{"compound": "zinc blende SiGe", "system": "substitutional Sb impurity at the Si site complexed with a substitutional B impurity at the Si site, an ordered alloy, charge 0, Cs symmetry", "method": "RPBE at r²SCAN's lattice", "mean distance from B to 4 Ge neighbours (for the defect's B, 64-site cell, one k-point) [Å]": 2.135}